Computed values

rock-salt MgO, H–H complex (H(i)–H(i)), charge -1, spin 1/2, about D2h symmetry, nucleus: Mg with 2 H at 1.76 Å and 4 O at 2.03 to 2.14 Å, 1.76 Å from the atom with the most spin, mean of 2 alike
functional: DD-PBE0 on HSE06 geometries
remark: this charge is never the stable one; the sign means little, as η is near 1
e²qQ/h for ²⁵Mg: -5.86 MHz